Computed values

* amorphous InGaZnO$_4$ generated with a cooling rate of 3 K/ps, O atom (bonded to 1 In, 1 Ga and 1 Zn; 3.07 Å from the defect) at interstitial H (charge +1; as a hydroxyl; nearest metals Zn at 2.5 Å, Zn at 2.6 Å, In at 2.7 Å, Zn at 2.9 Å and Zn at 3.0 Å): DFT (r2SCAN) (remark: not checked against measurements; a learned potential made the glass; without the cell's charged background, about 0.2 eV higher per unit of positive charge; with the core hole its sign may differ) initial-state O 1s binding-energy shift (relative to its element's mean in the defect-free film) 0.27 eV, initial-state O 1s binding-energy shift (relative to the same atom without the defect) 0.00 eV
* In-Ga-Zn oxide (amorphous, 1:2:1 metal atomic ratio), O atom (neighbours Ga at 1.85 Å (which has 4 O), Zn at 1.95 Å (4 O), In at 2.09 Å (4 O); 3.35 Å from the defect) at an O vacancy (charge 0; the missing O was bonded to 1 In, 2 Ga and 1 Zn; nearest metals Ga at 1.6 Å, In at 1.6 Å, Zn at 1.9 Å, Ga at 3.2 Å and Ga at 3.2 Å): DFT (r2SCAN) (remark: not checked against measurements; a learned potential made the glass; includes a lasting rearrangement of the glass; with the core hole its sign may differ) initial-state O 1s binding-energy shift (relative to its element's mean in the defect-free film) -0.55 eV, initial-state O 1s binding-energy shift (relative to the same atom without the defect) -0.56 eV
* In-Ga-Zn oxide (amorphous, 2:1:1 metal atomic ratio), O atom (bonded to 2 In, 1 Ga and 1 Zn; 3.76 Å from the defect) at interstitial H (charge -1; as H on metal; nearest metals Ga at 1.6 Å, In at 2.1 Å, Ga at 2.9 Å, Ga at 3.3 Å and Ga at 3.7 Å): DFT (r2SCAN) (remark: not checked against measurements; a learned potential made the glass; usually not the lowest form at this charge; includes a lasting rearrangement of the glass; without the cell's charged background, about 0.2 eV higher per unit of positive charge; with the core hole its sign may differ) initial-state O 1s binding-energy shift (relative to its element's mean in the defect-free film) -0.07 eV, initial-state O 1s binding-energy shift (relative to the same atom without the defect) -0.16 eV
* amorphous In-Ga-Zn oxide (In:Ga:Zn = 10:1:1), O atom (bonded to 2 In and 2 Zn; 3.31 Å from the defect) at an O vacancy (charge +2; the missing O was bonded to 2 In and 1 Zn; nearest metals In at 2.1 Å, Zn at 2.2 Å, In at 2.6 Å, In at 3.3 Å and In at 3.4 Å): DFT (r2SCAN) (remark: not checked against measurements; a learned potential made the glass; without the cell's charged background, about 0.2 eV higher per unit of positive charge; with the core hole its sign may differ) initial-state O 1s binding-energy shift (relative to its element's mean in the defect-free film) -0.23 eV, initial-state O 1s binding-energy shift (relative to the same atom without the defect) 0.04 eV